Ba15PbCu8W8O48 [Pm]
functional: r2SCAN+U
maximum on-site magnetic moment: 0.73 Bohr magnetons
saturation magnetic polarisation J<sub>s</sub>: 0.00 T
energy change from FM to the most stable non-FM ordering: -20 meV per magnetic atom

Mn3In3TiSbO12 [R3]
functional: r2SCAN+U
maximum on-site magnetic moment: 4.19 Bohr magnetons
saturation magnetic polarisation J<sub>s</sub>: 0.00 T
energy change from FM to the most stable non-FM ordering: -14.1 meV per magnetic atom

Na23Nb8O32 [Cm]
functional: r²SCAN
remark: the magnetic order is undecided
maximum on-site magnetic moment: 0.45 Bohr magnetons
saturation magnetic polarisation J<sub>s</sub>: 0.01 T
energy change from FM to the most stable non-FM ordering: 0.0 meV per magnetic atom

CaLu14W8TcO48 [P1]
functional: r²SCAN
maximum on-site magnetic moment: 1.65 Bohr magnetons
saturation magnetic polarisation J<sub>s</sub>: 0.00 T
energy change from FM to the most stable non-FM ordering: -1 meV per magnetic atom